We ran r2SCAN ΔSCF on an O atom (neighbours In at 2.12 Å (which has 6 O), In at 2.19 Å (5 O), In at 2.27 Å (6 O)) in amorphous In-Zn-O with In:Zn = 5:1 (undefected host, quenched structure no. 4) (remark: not checked against measurements; a learned potential made the glass) and found that its core-level O 1s binding-energy shift (relative to its element's mean in the defect-free film) is -0.78 eV.

We ran r2SCAN ΔSCF on HSE06 geometries on an O atom (bonded to 2 Si at 1.61 to 1.65 Å with an angle of 142°; 2.7 Å from the defect's centre; 1.0 Å into the amorphous SiO2 from the interface) at an O vacancy with added N (charge 0; spin moment 1 μB; 1.8 Å into the amorphous SiO2 from the interface) in a stack of amorphous InGaZnO4 capped with amorphous SiO2 (model no. 2) (remark: atoms' shifts narrowly missed their lab check; one small model of the interface; the mean of any spin-split line) and found that its core-level O 1s binding-energy shift (relative to the same atom without the defect) is -0.01 eV.

We ran r2SCAN ΔSCF on an O atom (neighbours Ga at 1.79 Å (which has 4 O), Ga at 1.89 Å (3 O), Ga at 2.00 Å (5 O); 2.77 Å from the defect) at an O vacancy with one H 3.0 Å away (charge +1; as H on metal; the missing O was bonded to 2 In and 2 Ga; the metals nearest to the vacant site are In at 2.2 Å, Ga at 2.4 Å, Ga at 2.4 Å, In at 2.8 Å and Ga at 3.4 Å) in amorphous In-Ga-O with In:Ga = 1:1 (remark: not checked against measurements; a learned potential made the glass; without the cell's charged background, about 0.2 eV higher per unit of positive charge) and found that its core-level O 1s binding-energy shift (relative to its element's mean in the defect-free film) is 0.49 eV.

When an O atom (bonded to 2 Si at 1.61 to 1.65 Å with an angle of 135°; 3.4 Å from the defect's centre; 1.4 Å into the amorphous SiO2 from the interface) at a Ge dangling bond (backed by two Si and one Ge) (charge -1; 0.7 Å into the Si0.25Ge0.75 from the interface) in a stack of relaxed Si0.25Ge0.75(001) capped with SiO2 is calculated with HSE06 ΔSCF (remark: atoms' shifts narrowly missed their lab check; one small model of the interface; the alloy is an ordered stand-in), the core-level O 1s binding-energy shift (relative to the same atom without the defect) is -0.74 eV.

We ran PBEsol ΔSCF on r2SCAN+rVV10 geometries on an O atom (bonded to Ti of the surface; accepting an H bond from N) of reacted O3 (split into HO2 (with H from the slab, on Ti) and O (on Ti)) on TiN(111), with a full layer of NH in the places of the next N (coverage 1.08 per nm²) (remark: not checked against measurements; an idealized termination; other products may be lower) and found that its core-level O 1s binding-energy shift (relative to O bonded to O in gaseous O3, after adding the adsorbate-free surface's work function) is -10.39 eV.

When an O atom (bonded to 1 P at 1.64 Å and 1 Ge at 1.75 Å with an angle of 120°; bonded to the added P; 5.2 Å into the amorphous GeO2 from the interface) at a Ge dangling bond (backed by three O) with P in place of the Ge (charge 0; 5.1 Å into the amorphous GeO2 from the interface) in a stack of model of the nitrided Ge(001)–GeO2 interface is calculated with HSE06 ΔSCF (remark: atoms' shifts narrowly missed their lab check; one small model of the interface), the core-level O 1s binding-energy shift (relative to the same atom without the defect) is 0.25 eV.

When an O atom (bonded to 1 Si at 1.58 Å and 1 Ga at 1.79 Å with an angle of 124°; 4.6 Å from the defect's centre; 0.6 Å into the amorphous SiO2 from the interface) at an O vacancy (charge 0; 1.4 Å into the amorphous SiO2 from the interface) in a stack of SiO2 on GaN(1-100) is calculated with HSE06 ΔSCF (remark: atoms' shifts narrowly missed their lab check; one small model of the interface), the core-level O 1s binding-energy shift (relative to the mean line inside the amorphous SiO2 without the defect) is -1.79 eV.

When a hydroxyl's O at interstitial H (charge -1; with two electrons trapped on metals) in In-Ga-Zn oxide (amorphous, 1:4:1 metal atomic ratio) is calculated with LAK ΔSCF on r2SCAN geometries (remark: a learned potential made the glass; without the cell's charged background, about 0.2 eV higher per unit of positive charge; some sites may ionize in a larger cell; some sites aren't minima in HSE06; most sites include a lasting rearrangement of the glass; most sites are probably less stable than at charge +1), the core-level O 1s binding-energy shift (relative to its element's mean in the defect-free film, mean over 34 sites) is 1.09 eV, the core-level O 1s binding-energy shift (relative to its element's mean in the defect-free film, lowest of 34 sites) is -0.23 eV, the core-level O 1s binding-energy shift (relative to its element's mean in the defect-free film, highest of 34 sites) is 1.95 eV, the core-level O 1s binding-energy shift (relative to its element's mean in the defect-free film, mean over the 7 sites where it's bonded to 2 Ga) is 1.34 eV, the core-level O 1s binding-energy shift (relative to its element's mean in the defect-free film, mean over the 7 sites where it's bonded to 1 In and 1 Ga) is 1.00 eV and the core-level O 1s binding-energy shift (relative to its element's mean in the defect-free film, mean over the 4 sites where it's bonded to 1 In and 2 Ga) is 1.24 eV.

We ran r2SCAN ΔSCF on the F_O–Al_Ge complex in argutite (germania) (charge 0, atom: O with 2 Ge at 1.86 to 1.87 Å and 1 Al at 1.87 Å, 1.9 Å from the defect) (remark: such values missed their lab check) and found that its core-level O 1s binding-energy shift (relative to the perfect crystal) is -0.39 eV, its initial-state part of the O 1s shift (relative to the perfect crystal) is -0.60 eV and its final-state (screening) part of the O 1s shift (relative to the perfect crystal) is 0.21 eV.

We ran PBEsol ΔSCF on HSE06 geometries on an O atom (bonded to 1 H at 0.96 Å, 1 Zn at 2.20 Å and 1 In at 2.21 Å; bonded to the added H; 4.7 Å into the amorphous InGaZnO4 from the interface) at a Ga vacancy with added 2 H (charge -1; 2.3 Å into the amorphous InGaZnO4 from the interface) in a stack of a-Al2O3-coated a-InGaZnO4 (remark: atoms' shifts narrowly missed their lab check; one small model of the interface; includes a wider rearrangement of the stack; an unsure alignment; the passivant doesn't stay bonded at the defect) and found that its core-level O 1s binding-energy shift (relative to the same atom without the defect) is 1.54 eV, its initial-state part of the O 1s shift (relative to the same atom without the defect) is 0.90 eV and its final-state (screening) part of the O 1s shift (relative to the same atom without the defect) is 0.64 eV.

When an O atom (in ClMoO2; bonded to Mo, and to Zr of the surface; O-Mo 1.77 Å, O-surface Zr 2.20 Å) of reacted MoO2Cl2 (split into ClMoO2 (on O and Zr) and Cl (on Zr)) on bare monoclinic ZrO2(001) (coverage 0.93 per nm²) is calculated with r2SCAN ΔSCF on r2SCAN+rVV10 geometries (remark: not checked against measurements; the surface is metastable, as it has a lower form; other products may be lower), the core-level O 1s binding-energy shift (relative to O bonded to Mo in gaseous MoO2Cl2) is -2.22 eV, the initial-state part of the O 1s shift (relative to O bonded to Mo in gaseous MoO2Cl2) is -0.58 eV and the final-state (screening) part of the O 1s shift (relative to O bonded to Mo in gaseous MoO2Cl2) is -1.64 eV.

We ran HSE06 ΔSCF on r2SCAN geometries on an O atom (neighbours Zn at 1.99 Å (which has 4 O), Zn at 2.04 Å (4 O), Zn at 2.06 Å (4 O), In at 2.21 Å (5 O); 3.72 Å from the defect) at interstitial H (charge -1; as H on metal; nearest metals Zn at 1.7 Å, Zn at 1.7 Å, Zn at 2.5 Å, Zn at 2.7 Å and In at 3.0 Å) in In-Ga-Zn oxide (amorphous, 2:1:3 metal atomic ratio) (remark: not checked against measurements; a learned potential made the glass; usually not the lowest form at this charge; includes a lasting rearrangement of the glass; without the cell's charged background, about 0.2 eV higher per unit of positive charge) and found that its core-level O 1s binding-energy shift (relative to its element's mean in the defect-free film) is 0.38 eV.

We ran PBEsol ΔSCF on HSE06 geometries on an O atom (bonded to 2 Si at 1.62 to 1.66 Å with an angle of 130°; 3.3 Å from the defect's centre; 0.8 Å into the amorphous SiO2 from the interface) at a Si dangling bond (backed by three Si) (charge 0; spin moment 1 μB; 0.9 Å into the Si from the interface) in a stack of (001)Si/SiO2 structure at 1.5% equibiaxial compressive strain (remark: atoms' shifts narrowly missed their lab check; one small model of the interface; the mean of any spin-split line) and found that its core-level O 1s binding-energy shift (relative to the same atom without the defect) is -0.02 eV.

When an O atom (of a hydroxyl; neighbours Zn at 1.95 Å (which has 5 O), In at 2.10 Å (6 O); H at 0.983 Å; 0.98 Å from the defect) at interstitial H (charge +1; as a hydroxyl; nearest metals Zn at 2.3 Å, In at 2.6 Å, Ga at 2.8 Å, Zn at 2.9 Å and Ga at 2.9 Å) in In-Ga-Zn oxide (amorphous, 1:3:2 metal atomic ratio) is calculated with r2SCAN ΔSCF (remark: a learned potential made the glass; includes a lasting rearrangement of the glass; without the cell's charged background, about 0.2 eV higher per unit of positive charge), the core-level O 1s binding-energy shift (relative to its element's mean in the defect-free film) is 0.59 eV.

When an O atom (of a hydroxyl; neighbours Zn at 2.01 Å (which has 4 O), Zn at 2.06 Å (4 O), Zn at 2.10 Å (4 O); H at 0.968 Å; 0.97 Å from the defect) at interstitial H (charge +1; as a hydroxyl; nearest metals Zn at 2.6 Å, Zn at 2.6 Å, Zn at 2.7 Å, Zn at 3.1 Å and Ga at 3.4 Å) in amorphous Ga-Zn oxide (Ga:Zn = 1:5) is calculated with LAK ΔSCF on r2SCAN geometries (remark: a learned potential made the glass; includes a lasting rearrangement of the glass; without the cell's charged background, about 0.2 eV higher per unit of positive charge), the core-level O 1s binding-energy shift (relative to its element's mean in the defect-free film) is 1.69 eV.

We ran PBEsol ΔSCF on r2SCAN geometries on an O atom (bonded to 3 Zr at 2.09 to 2.11 Å; 2.8 Å from the defect's centre; 4.7 Å into the monoclinic ZrO2(010) from the electrode's outer plane) at interstitial O (4.3 Å into the monoclinic ZrO2(010) from the electrode's outer plane) in a stack of monoclinic ZrO2(010) between TiN(001) electrodes with 5.5 more O per nm² (remark: atoms' shifts narrowly missed their lab check; one small model of the interface; includes a wider rearrangement of the stack; the shift's zero is unsure by a few tenths of an eV) and found that its core-level O 1s binding-energy shift (relative to the mean line 3 to 5.5 Å from the metal in the monoclinic ZrO2(010) without the defect) is -0.26 eV, its initial-state part of the O 1s shift (relative to the mean line 3 to 5.5 Å from the metal in the monoclinic ZrO2(010) without the defect) is -0.30 eV and its final-state (screening) part of the O 1s shift (relative to the mean line 3 to 5.5 Å from the metal in the monoclinic ZrO2(010) without the defect) is 0.04 eV.